- Sr5Ta2Sb2O15 [P3m1]: GGA-PBEsol (remark: doubtful: the cell and its end members may not have kept one structure) energy of mixing from Sr5Ta4O15 and Sr5Sb4O15 in the P-3m1 structure -13.49 meV/atom